First-principles data

* underdense amorphous InGaZnO4 of density 5.53 g/cm³, O atom (neighbours In at 2.12 Å (which has 4 O), In at 2.13 Å (5 O), In at 2.16 Å (5 O), Zn at 2.29 Å (4 O); 2.56 Å from the defect) at interstitial H (charge -1; as H on metal; nearest metals Zn at 1.6 Å, In at 2.0 Å, Zn at 3.2 Å, Zn at 3.3 Å and In at 3.7 Å): LAK on r2SCAN geometries (remark: such values missed their lab check; a learned potential made the glass; usually not the lowest form at this charge) quadrupole coupling C_Q of ¹⁷O 3.67 MHz, field-gradient asymmetry η 0.61
* amorphous SiO2 film surface with an areal OH density of 4.1/nm², reaction O-H* + Hf(NMe2)4 → O-Hf(NMe2)3* + HNMe2 (Hf(NMe2)4 = tetrakis(dimethylamido)hafnium) at a full inhibitor layer of tris(dimethylamino)(methyl)silane (bound by SiMe(NMe2)3 + H* → SiC5H15N2* + C2H7N; 1.4 per nm²), less one molecule per cell,, 1.45 nm² periodic slab, gas held at 10 Pa: transition-state theory on optB88-vdW//r2SCAN+rVV10 (remark: not checked against measurements; an upper limit; one patch of a glass that a learned potential made; other bonds change too; the slab has a lower form; with estimated vibrations) log10 of the net rate per site in s⁻¹, ignoring competing reactions (150 °C) 4.1, log10 of the net rate per site in s⁻¹, ignoring competing reactions (250 °C) 4.1, log10 of the net rate per site in s⁻¹, ignoring competing reactions (350 °C) 4.0
* F-terminated m-ZrO2(-111) (18.0 F nm⁻²), reaction Zr* + F* + HNMe2(g) → Zr(NMe2)* + HF(g) at a top Zr atom (originally bonded to already come out onto the surface, 6.4 Å from its site, and has 6 F), with surface reconstruction, 1.33 nm² surface cell: ωB97M-V//r2SCAN+rVV10 (remark: not checked against measurements; includes a rearrangement of the surface; the surface has many rebuilt forms, and lower ones may exist; the surface is metastable, as it has a lower form) reaction energy of the ligand's uptake 0.69 eV
* monoclinic HfO2 (space group P21/c), Ti on Hf's site, charge -1, spin 1/2, about C1 symmetry, nucleus: Hf with 7 O at 2.05 to 2.26 Å, 3.4 Å from the atom with the most spin: PBEsol on HSE06 geometries net spin on the atom (in its Voronoi cell) 0.006 electrons